Computed values

We ran r²SCAN+rVV10 on CF2 adsorbate on Si(111) with a complete Si–OH termination layer (molecular adsorbate, areal density 0.87 nm⁻²) (remark: an idealized termination; at best metastable, as a reacted form is lower in r2SCAN+rVV10) and found that its slab deformation energy is 0.07 eV, its E_def(adsorbate) is 0.00 eV, its interaction energy (E_int) of the distorted fragments, adsorbate and surface is -0.53 eV, its nonlocal dispersion contribution to the adsorption energy is -0.13 eV, its adsorption ΔZPE is 0.05 eV and its top harmonic vibrational wavenumber of the adsorbate is 1232 1/cm.

When atomic N on the (10-10) face of β-Si3N4 with 4.5 NH2 and 4.5 NH per nm² (0.76/nm² coverage) is calculated with r²SCAN+rVV10 (remark: at best metastable, as a reacted form is lower in r2SCAN+rVV10; a bond of the surface opens), the slab deformation energy is 3.29 eV, the interaction energy (E_int) of the distorted fragments, adsorbate and surface is -4.80 eV, the nonlocal dispersion contribution to the adsorption energy is -0.09 eV, the adsorption ΔZPE is 0.11 eV and the top harmonic vibrational wavenumber of the adsorbate is 1209 1/cm.

When EtOH adsorbate on bare NiO(100) (molecular adsorbate, areal density 0.73 nm⁻²) is calculated with r²SCAN+rVV10 (remark: no Hubbard U), the slab deformation energy is 0.07 eV, the E_def(adsorbate) is 0.02 eV, the interaction energy (E_int) of the distorted fragments, adsorbate and surface is -1.05 eV and the nonlocal dispersion contribution to the adsorption energy is -0.27 eV.

We ran r²SCAN+rVV10 on aniline adsorbed on bare monoclinic ZrO2(001) (molecular adsorbate, areal density 0.93 nm⁻²) (remark: the surface is metastable, as it has a lower form) and found that its slab deformation energy is 0.23 eV, its E_def(adsorbate) is 0.08 eV, its interaction energy (E_int) of the distorted fragments, adsorbate and surface is -1.85 eV and its nonlocal dispersion contribution to the adsorption energy is -0.40 eV.

We ran r²SCAN+rVV10 on HNMe2 adsorbed on InP(100)-(2×2), ending in P dimers with one H each (molecular adsorbate, areal density 0.72 nm⁻²) and found that its slab deformation energy is 0.22 eV, its E_def(adsorbate) is 0.03 eV, its interaction energy (E_int) of the distorted fragments, adsorbate and surface is -0.91 eV and its nonlocal dispersion contribution to the adsorption energy is -0.30 eV.

We ran r²SCAN+rVV10 on MeOH adsorbed on graphite(0001) (coverage 0.77 per nm², intact) and found that its slab deformation energy is 0.00 eV, its E_def(adsorbate) is 0.00 eV, its interaction energy (E_int) of the distorted fragments, adsorbate and surface is -0.24 eV, its nonlocal dispersion contribution to the adsorption energy is -0.15 eV, its adsorption ΔZPE is 0.02 eV and its top harmonic vibrational wavenumber of the adsorbate is 3803 1/cm.

When InMe3 adsorbed on GaN(0001), with H on three in four of the top Ga atoms (molecular adsorbate, areal density 0.95 nm⁻²) is calculated with r²SCAN+rVV10 (remark: the slab has an unscreened polarization field; at best metastable, as a reacted form is lower in r2SCAN+rVV10; a bond of the surface opens), the slab deformation energy is 1.55 eV, the E_def(adsorbate) is 2.61 eV, the interaction energy (E_int) of the distorted fragments, adsorbate and surface is -5.69 eV and the nonlocal dispersion contribution to the adsorption energy is -0.54 eV.

When Zr(NEtMe)4 adsorbed on bare wurtzite ZnO(10-10) (molecular adsorbate, areal density 0.54 nm⁻²) is calculated with r²SCAN+rVV10, the slab deformation energy is 1.19 eV, the E_def(adsorbate) is 2.94 eV, the interaction energy (E_int) of the distorted fragments, adsorbate and surface is -8.09 eV and the nonlocal dispersion contribution to the adsorption energy is -1.12 eV.

When Si2H6 adsorbed on amorphous HfO2 with 6.7 F per nm² (molecular adsorbate, areal density 0.84 nm⁻²) is calculated with r²SCAN+rVV10 (remark: one small patch, and a learned potential made the glass; the surface is metastable, as it has a lower form), the slab deformation energy is 0.09 eV, the E_def(adsorbate) is 0.04 eV, the interaction energy (E_int) of the distorted fragments, adsorbate and surface is -0.81 eV and the nonlocal dispersion contribution to the adsorption energy is -0.32 eV.

We ran r²SCAN+rVV10 on SiH2Cl2 adsorbed on bare Ge(111), with adatoms and rest atoms (2×2) (coverage 0.60 per nm², intact) (remark: at best metastable, as a reacted form is lower in r2SCAN+rVV10) and found that its slab deformation energy is 0.00 eV, its E_def(adsorbate) is 0.00 eV, its interaction energy (E_int) of the distorted fragments, adsorbate and surface is -0.40 eV, its nonlocal dispersion contribution to the adsorption energy is -0.26 eV, its adsorption ΔZPE is 0.01 eV and its top harmonic vibrational wavenumber of the adsorbate is 2271 1/cm.

When Ta(NMe2)5 adsorbed on hydroxylated β-Ga2O3(010), with 5.8 terminal OH and 5.8 bridging OH per nm² (molecular adsorbate, areal density 0.73 nm⁻²) is calculated with r²SCAN+rVV10, the slab deformation energy is 0.11 eV, the E_def(adsorbate) is 0.42 eV, the interaction energy (E_int) of the distorted fragments, adsorbate and surface is -1.67 eV and the nonlocal dispersion contribution to the adsorption energy is -0.88 eV.

When NH2 adsorbed on a bare ZrN(100) slab (molecular adsorbate, areal density 0.73 nm⁻²) is calculated with r²SCAN+rVV10 (remark: the program warned about an electronic state), the slab deformation energy is 0.61 eV, the E_def(adsorbate) is 0.02 eV, the interaction energy (E_int) of the distorted fragments, adsorbate and surface is -4.21 eV, the nonlocal dispersion contribution to the adsorption energy is -0.13 eV, the adsorption ΔZPE is 0.18 eV and the top harmonic vibrational wavenumber of the adsorbate is 3518 1/cm.

When RuCp2 adsorbed on bare rutile GeO2(110) (molecular adsorbate, areal density 0.93 nm⁻²) is calculated with r²SCAN+rVV10, the slab deformation energy is 0.96 eV, the E_def(adsorbate) is 1.65 eV, the interaction energy (E_int) of the distorted fragments, adsorbate and surface is -3.73 eV and the nonlocal dispersion contribution to the adsorption energy is -0.63 eV.

When MeOH adsorbed on hydroxylated α-Al2O3(0001), with 5.1 terminal OH and 5.1 bridging OH per nm² (molecular adsorbate, areal density 0.73 nm⁻²) is calculated with r²SCAN+rVV10 (remark: a bond of the surface opens), the slab deformation energy is 1.02 eV, the E_def(adsorbate) is 0.05 eV, the interaction energy (E_int) of the distorted fragments, adsorbate and surface is -2.21 eV, the nonlocal dispersion contribution to the adsorption energy is -0.25 eV, the adsorption ΔZPE is 0.10 eV and the top harmonic vibrational wavenumber of the adsorbate is 3369 1/cm.

When SiH2(NHtBu)2 adsorbed on bare MgO(100) (molecular adsorbate, areal density 0.71 nm⁻²) is calculated with r²SCAN+rVV10, the slab deformation energy is 0.55 eV, the E_def(adsorbate) is 2.22 eV, the interaction energy (E_int) of the distorted fragments, adsorbate and surface is -4.50 eV and the nonlocal dispersion contribution to the adsorption energy is -0.67 eV.

We ran r²SCAN+rVV10 on SiF4 adsorbed on fluorinated bixbyite Y2O3(111) with 3.1 bridging F per nm² (molecular adsorbate, areal density 0.52 nm⁻²) and found that its slab deformation energy is 0.84 eV, its E_def(adsorbate) is 3.37 eV, its interaction energy (E_int) of the distorted fragments, adsorbate and surface is -6.44 eV, its nonlocal dispersion contribution to the adsorption energy is -0.31 eV, its adsorption ΔZPE is 0.03 eV and its top harmonic vibrational wavenumber of the adsorbate is 972 1/cm.